First-principles data

[r²SCAN] Rh2Zn3Ga2 in C2/m: 4p orbital population per Ga atom (occupied states) = 2.5, Ga 4p-band center vs. E_F (occupied states) = -4.19 eV
[r²SCAN] SrPd2Au10 in Fmmm, no. 69: 4d orbital population per Pd atom (occupied states) = 9.4, Pd 4d-band center vs. E_F (occupied states) = -2.42 eV, 5d orbital population per Au atom (occupied states) = 9.8, Au 5d-band center vs. E_F (occupied states) = -4.10 eV